According to RPBE//r2SCAN+rVV10, the reaction InCH3(g) + H* → InH(CH3)* (insertion in a surface bond) at a surface Al atom on AlN(0001):H (0.75 ML H coverage, 1.00 nm² surface cell) (remark: not checked against measurements; a lower path may exist) has an activation barrier (from the adsorbed state) of 1.64 eV and a transition-state energy (relative to the separated reactants) of -0.21 eV.
At the optB86b-vdW on r2SCAN geometries level, Ge migration by the vacancy mechanism in ZrC (Fm-3m) (on C's site, paired with a vacancy of C) (remark: not checked against measurements) shows a solute-vacancy binding energy (positive if they attract) of 0.13 eV.